Ti at the Σ5 (310)[001] symmetric tilt grain boundary in bcc Mo, 1.27 solute atoms per nm² by RPBE (remark: the same calculation in r2SCAN missed its lab check; the solute's site lies off the boundary plane) => energy change on moving the solute from its most stable bulk Mo site to the most stable segregation site (negative if bound) 0.12 eV